Computed values

According to HSE06, neutral antisite arsenic on the antimony sublattice (As_{Sb}) (site 1 of 2) in AsGa2In2Sb3 in Amm2 (32-atom supercell) has a computed HOMO-LUMO energy gap ΔEHL of 0.000 eV.
According to r²SCAN, the (010) surface of Ni3Te2Se4 in C2/m (5.5 Å film) has an electronic density of states near the Fermi level (within about 0.2 eV) of 0.605 states/eV per atom.
According to HSE06, a (11-20) slab of Au2BaLaSn2 in P-3m1 (film thickness 9.6 Å) (remark: doubtful: it includes the strain energy of another functional's geometry) has an E_surf of 0.80 J/m^2.
According to GGA-PBEsol, MgIrLi2 in Fmmm has a mean atomic volume of 14.3 A^3/atom.